First-principles data

Ti₂NiSi₂ (space group C2/m)
functional: r2SCAN meta-GGA
particle elongation (Gibbs–Wulff construction): 1.06
particle flatness (Wulff model): 1.05
relative area of the most exposed facet family in the Wulff construction: 13.7 %
average surface energy of the equilibrium crystal shape: 2.12 J/m2
energy of formation for a particle 5 nanometres in size: -0.576 eV per atom
Wulff shape sphericity Ψ: 0.96

K2SrNb2O7 (space group I4/mmm)
functional: r2SCAN+rVV10
particle elongation (Gibbs–Wulff construction): 1
particle flatness (Wulff model): 2.64
relative area of the most exposed facet family in the Wulff construction: 59 %
average surface energy of the equilibrium crystal shape: 0.62 J/m2
energy of formation for a particle 5 nanometres in size: -2.861 eV per atom
Wulff shape sphericity Ψ: 0.77

TiAlSi (space group Cmcm)
functional: r2SCAN meta-GGA
particle elongation (Gibbs–Wulff construction): 1.13
particle flatness (Wulff model): 1.05
relative area of the most exposed facet family in the Wulff construction: 30.5 %
average surface energy of the equilibrium crystal shape: 1.68 J/m2
energy of formation for a particle 5 nanometres in size: -0.307 eV per atom
Wulff shape sphericity Ψ: 0.95

Zr₉Mo₄O₃ (space group P6₃/mmc)
functional: r2SCAN meta-GGA
particle elongation (Gibbs–Wulff construction): 1.21
particle flatness (Wulff model): 1
relative area of the most exposed facet family in the Wulff construction: 47 %
average surface energy of the equilibrium crystal shape: 1.93 J/m2
energy of formation for a particle 5 nanometres in size: -0.910 eV per atom
Wulff shape sphericity Ψ: 0.93

La6In2O (space group Fm-3m)
functional: r2SCAN+rVV10
particle elongation (Gibbs–Wulff construction): 1
particle flatness (Wulff model): 1
relative area of the most exposed facet family in the Wulff construction: 31 %
average surface energy of the equilibrium crystal shape: 0.927 J/m2
energy of formation for a particle 5 nanometres in size: -0.770 eV per atom
Wulff shape sphericity Ψ: 0.96

Li₅Cu₄P₆ (space group Immm)
functional: r2SCAN meta-GGA
particle elongation (Gibbs–Wulff construction): 1.15
particle flatness (Wulff model): 1.14
relative area of the most exposed facet family in the Wulff construction: 34 %
average surface energy of the equilibrium crystal shape: 0.76 J/m2
energy of formation for a particle 5 nanometres in size: -0.432 eV per atom
Wulff shape sphericity Ψ: 0.92

Hf₆FeGa₂ (space group P6̄2m)
functional: r2SCAN meta-GGA
particle elongation (Gibbs–Wulff construction): 1.04
particle flatness (Wulff model): 1
relative area of the most exposed facet family in the Wulff construction: 40 %
average surface energy of the equilibrium crystal shape: 1.90 J/m2
energy of formation for a particle 5 nanometres in size: -0.035 eV per atom
Wulff shape sphericity Ψ: 0.96

lakargiite (calcium zirconium oxide)
functional: r2SCAN meta-GGA
particle elongation (Gibbs–Wulff construction): 1.04
particle flatness (Wulff model): 1.011
relative area of the most exposed facet family in the Wulff construction: 43 %
average surface energy of the equilibrium crystal shape: 1.36 J/m2
energy of formation for a particle 5 nanometres in size: -3.455 eV per atom
Wulff shape sphericity Ψ: 0.94

ScTiNi₂Sn₂ (space group R3m)
functional: r2SCAN meta-GGA
particle elongation (Gibbs–Wulff construction): 1
particle flatness (Wulff model): 1.07
relative area of the most exposed facet family in the Wulff construction: 23 %
average surface energy of the equilibrium crystal shape: 1.63 J/m2
energy of formation for a particle 5 nanometres in size: -0.377 eV per atom
Wulff shape sphericity Ψ: 0.96

sodium tantalum oxide (space group Cmcm)
functional: r2SCAN+rVV10
remark: with most of the surface rearranged
particle elongation (Gibbs–Wulff construction): 1.071
particle flatness (Wulff model): 1.01
relative area of the most exposed facet family in the Wulff construction: 38 %
average surface energy of the equilibrium crystal shape: 1.53 J/m2
energy of formation for a particle 5 nanometres in size: -2.792 eV per atom
Wulff shape sphericity Ψ: 0.95

famatinite Cu₃SbS₄
functional: r2SCAN+rVV10
particle elongation (Gibbs–Wulff construction): 1
particle flatness (Wulff model): 1.04
relative area of the most exposed facet family in the Wulff construction: 48 %
average surface energy of the equilibrium crystal shape: 0.49 J/m2
energy of formation for a particle 5 nanometres in size: -0.234 eV per atom
Wulff shape sphericity Ψ: 0.93

LaScCu₂Si₂ (space group P3̄m1)
functional: r2SCAN meta-GGA
particle elongation (Gibbs–Wulff construction): 1
particle flatness (Wulff model): 1.15
relative area of the most exposed facet family in the Wulff construction: 38 %
average surface energy of the equilibrium crystal shape: 1.35 J/m2
energy of formation for a particle 5 nanometres in size: -0.495 eV per atom
Wulff shape sphericity Ψ: 0.94

La₄Bi₃Se (space group P2/c)
functional: r2SCAN+rVV10
particle elongation (Gibbs–Wulff construction): 1
particle flatness (Wulff model): 1.01
average surface energy of the equilibrium crystal shape: 0.638 J/m2
energy of formation for a particle 5 nanometres in size: -1.329 eV per atom
Wulff shape sphericity Ψ: 0.81

Fe3Ge (space group Pm-3m)
functional: r2SCAN meta-GGA
particle elongation (Gibbs–Wulff construction): 1
particle flatness (Wulff model): 1
relative area of the most exposed facet family in the Wulff construction: 44 %
average surface energy of the equilibrium crystal shape: 1.911 J/m2
energy of formation for a particle 5 nanometres in size: 0.109 eV per atom
Wulff shape sphericity Ψ: 0.95

Ta3Ru5B2 (space group P4/mbm)
functional: r2SCAN meta-GGA
particle elongation (Gibbs–Wulff construction): 1.03
particle flatness (Wulff model): 1
relative area of the most exposed facet family in the Wulff construction: 35.3 %
average surface energy of the equilibrium crystal shape: 3.15 J/m2
energy of formation for a particle 5 nanometres in size: -0.260 eV per atom
Wulff shape sphericity Ψ: 0.97

Nb₃W(PO₄)₆ (space group R3)
functional: r2SCAN+rVV10
remark: with most of the surface rearranged
particle elongation (Gibbs–Wulff construction): 1
particle flatness (Wulff model): 1.234
relative area of the most exposed facet family in the Wulff construction: 53 %
average surface energy of the equilibrium crystal shape: 0.92 J/m2
energy of formation for a particle 5 nanometres in size: -2.420 eV per atom
Wulff shape sphericity Ψ: 0.92

Sc₃Ge (space group P4₂/n)
functional: r2SCAN meta-GGA
particle elongation (Gibbs–Wulff construction): 1
particle flatness (Wulff model): 1
relative area of the most exposed facet family in the Wulff construction: 27 %
average surface energy of the equilibrium crystal shape: 1.306 J/m2
energy of formation for a particle 5 nanometres in size: -0.349 eV per atom
Wulff shape sphericity Ψ: 0.96

RuSn2 (space group I4/mcm)
functional: r2SCAN meta-GGA
particle elongation (Gibbs–Wulff construction): 1.03
particle flatness (Wulff model): 1
relative area of the most exposed facet family in the Wulff construction: 34 %
average surface energy of the equilibrium crystal shape: 0.99 J/m2
energy of formation for a particle 5 nanometres in size: 0.062 eV per atom
Wulff shape sphericity Ψ: 0.94

Nb₅W₄ (space group I4/mmm)
functional: r2SCAN meta-GGA
particle elongation (Gibbs–Wulff construction): 1.03
particle flatness (Wulff model): 1
average surface energy of the equilibrium crystal shape: 2.84 J/m2
energy of formation for a particle 5 nanometres in size: 0.341 eV per atom
Wulff shape sphericity Ψ: 0.95

MgV4O10 (space group P-1)
functional: r2SCAN meta-GGA
particle elongation (Gibbs–Wulff construction): 1.45
particle flatness (Wulff model): 1.05
relative area of the most exposed facet family in the Wulff construction: 22 %
average surface energy of the equilibrium crystal shape: 0.648 J/m2
energy of formation for a particle 5 nanometres in size: -2.569 eV per atom
Wulff shape sphericity Ψ: 0.89

Zr₄Ti₃ (space group P6₃/m)
functional: r2SCAN meta-GGA
particle elongation (Gibbs–Wulff construction): 1.09
particle flatness (Wulff model): 1
relative area of the most exposed facet family in the Wulff construction: 29 %
average surface energy of the equilibrium crystal shape: 1.878 J/m2
energy of formation for a particle 5 nanometres in size: 0.349 eV per atom
Wulff shape sphericity Ψ: 0.98

TlAc4Te3 (space group I4/mmm)
functional: r2SCAN+rVV10
particle elongation (Gibbs–Wulff construction): 1.03
particle flatness (Wulff model): 1
average surface energy of the equilibrium crystal shape: 0.65 J/m2
energy of formation for a particle 5 nanometres in size: -1.287 eV per atom
Wulff shape sphericity Ψ: 0.83

HfFe₄P₂ (space group P4₂/mnm)
functional: r2SCAN meta-GGA
particle elongation (Gibbs–Wulff construction): 1
particle flatness (Wulff model): 1.04
average surface energy of the equilibrium crystal shape: 1.78 J/m2
energy of formation for a particle 5 nanometres in size: -0.390 eV per atom
Wulff shape sphericity Ψ: 0.94
{001} Wulff area fraction: 2.7 %

chalcopyrite CaGeN₂
functional: r2SCAN+rVV10
particle elongation (Gibbs–Wulff construction): 1.03
particle flatness (Wulff model): 1
relative area of the most exposed facet family in the Wulff construction: 32 %
average surface energy of the equilibrium crystal shape: 1.77 J/m2
energy of formation for a particle 5 nanometres in size: -0.685 eV per atom
Wulff shape sphericity Ψ: 0.94